First-principles data

BaMg₂Pt₂ (No. 139) by r2SCAN -> ε1 at 633 nm 1.1, imaginary permittivity ε″ at 633 nm 11
LaPt (No. 63) by r2SCAN -> ε1 at 633 nm 6.1, imaginary permittivity ε″ at 633 nm 12
La₂NiPt₃Zn₄ (No. 115) by r2SCAN -> ε1 at 633 nm -6.6, imaginary permittivity ε″ at 633 nm 15
ZrRuAs (Pnma) by r2SCAN -> ε1 at 633 nm 4.1, imaginary permittivity ε″ at 633 nm 22